Task: estimate the r2SCAN result for In$_{3}$Ca$_{4}$Si (Pmm2, no. 25).
Answer: optical absorption per unit volume of a small spherical particle in water between 400 and 700 nm 23 μm²/μm³ and optical absorption per unit volume of a small spherical particle in water between 700 and 1350 nm 6.3 μm²/μm³

Task: estimate the r2SCAN result for CaMgNiH4 (P213).
Answer: principal EFG component V$_{zz}$ at the Ca site 3.88 ×10²¹ V/m², EFG asymmetry parameter η at the Ca site 0.00, magnitude of C$_{Q}$(Ca) 3.82 MHz, position of the highest-frequency peak in the calcium NQR spectrum 0.819 MHz, principal EFG component V$_{zz}$ at the Mg site 2.78 ×10²¹ V/m² and EFG asymmetry parameter η at the Mg site 0.00

Task: estimate the r2SCAN result for Zr$_{2}$AsP (R3m, no. 160).
Answer: plasma energy ħω_p 1.51 eV, rms Fermi velocity ⟨v_F²⟩^(1/2) 3.19 ×10⁵ m/s, product of resistivity and mean free path 71.6 ×10⁻¹⁶ Ω m², minimum plasma frequency 1.03 eV, highest plasma frequency ω$_{p}$ in any direction 1.70 eV and resistivity–mean free path product along the best axis 57.0 ×10⁻¹⁶ Ω m²

Task: estimate the HSE06 result for Au$_{2}$SrF$_{8}$ (I$\bar{4}$, no. 82).
Answer: theoretical minimum direct band gap 4.72 eV, theoretical E$_{gap}$ with SO coupling 4.53 eV and theoretical smallest direct gap including spin–orbit coupling (SOC) 4.53 eV

Task: estimate the r2SCAN+rVV10 result for Pb$_{2}$AsF$_{10}$H (P$\bar{1}$, no. 2).
Answer: average Bader volume per Pb atom 21.0 Å^3, average Bader volume per As atom 5.0 Å^3, average Bader volume per H atom 0.8 Å^3 and average Bader volume per F atom 13.7 Å^3

Q: What does r2SCAN give for AlNi$_{7}$Ca$_{2}$P$_{3}$ (I$\bar{4}$m2, no. 119)?
A: The unscreened Drude ħω_p is 3.51 eV, the minimum Drude plasma frequency over polarization directions is 1.09 eV, the lowest volume plasmon energy E$_{p}$ is 17.12 eV, the localised surface plasmon Q factor (−ε$_{1}$/ε$_{2}$) for 633 nm light is 0.31, the absorptance averaged over the solar spectrum in the opaque limit is 43 % and the fraction of daylight transmitted by a 10-nm-thick film is 31 %.

Q: What does r2SCAN give for ScTi3Co4 (P4/mmm)?
A: The reflectivity (450 nm) is 55 %, the reflectivity (550 nm) is 50 %, the reflectivity (633 nm) is 48 % and the reflectivity (650 nm) is 48 %.

Q: What does r2SCAN give for Ba$_{3}$H$_{2}$As$_{4}$O$_{14}$ (C2/c, no. 15)?
A: The principal EFG component V$_{zz}$ at the H site is 2.79 ×10²¹ V/m², the EFG asymmetry parameter η at the H site is 0.15, the magnitude of C$_{Q}$(H) is 0.193 MHz and the position of the highest-frequency peak in the hydrogen NQR spectrum is 0.152 MHz.

Task: estimate the r2SCAN result for Ga$_{4}$Sc$_{3}$ (Immm, no. 71).
Answer: C$_{11}$ 84.9 GPa, C$_{12}$ 68.9 GPa, C$_{13}$ 59.1 GPa, C$_{22}$ 185 GPa, C$_{23}$ 37.8 GPa and C$_{33}$ 191 GPa

Task: estimate the r2SCAN+rVV10 result for SnGe$_{2}$Se$_{2}$S (Cmc2$_{1}$, no. 36).
Answer: ⟨q$_{Bader}$⟩(Sn) 0.92 e, ⟨q$_{Bader}$⟩(Ge) 0.76 e, ⟨q$_{Bader}$⟩(Se) -0.74 e and ⟨q$_{Bader}$⟩(S) -0.95 e

Q: What does HSE06 give for UEuBr$_{6}$ (C2/c, no. 15)?
A: The theoretical E$_{gap}$ is 1.2 eV.

Task: estimate the r2SCAN result for RuCoLa$_{6}$ (R$\bar{3}$, no. 148).
Answer: principal EFG component V$_{zz}$ at the La site -4.63 ×10²¹ V/m², EFG asymmetry parameter η at the La site 0.49, magnitude of C$_{Q}$(La) 23.1 MHz, position of the highest-frequency peak in the lanthanum NQR spectrum 4.82 MHz, principal EFG component V$_{zz}$ at the Co site -0.49 ×10²¹ V/m² and EFG asymmetry parameter η at the Co site 0.00

Task: estimate the r2SCAN+rVV10 result for MnCaSrSe$_{3}$ (Cmcm, no. 63).
Answer: n(Mn 3d) per atom summed over filled states 5.4, occupied Mn 3d band center relative to the valence band maximum -2.51 eV, n(Se 4p) per atom summed over filled states 5.2 and occupied Se 4p band center relative to the valence band maximum -1.97 eV

Q: What does r2SCAN give for Al$_{6}$Ru$_{5}$Mn (Immm, no. 71)?
A: The log-log slope of magnetic moment versus volume is 0.77 and the bulk modulus under hydrostatic loading is 194 GPa.

Task: estimate the r2SCAN result for GaGd$_{4}$SbS$_{9}$ (Aea2, no. 41).
Answer: largest magnetic moment from the spin density integrated over an atomic sphere 6.97 Bohr magnetons, avg. spin splitting (VBM − 1 eV to VBM) 0.005 eV, average spin splitting in the lowest 1 eV of unoccupied states 0.003 eV and energy by which the best altermagnetic configuration is favored over the best non-altermagnetic one 0.0 meV per magnetic atom

Task: estimate the r2SCAN+SOC result for BeBiRbS$_{3}$ (P2$_{1}$/m, no. 11).
Answer: VB spin splitting 0.00 meV, linear-in-k valence-band spin-splitting parameter 0.00 eV Å, spin-splitting energy ΔE (CB) 0.00 meV and conduction band spin splitting parameter α$_{c}$ 0.00 eV Å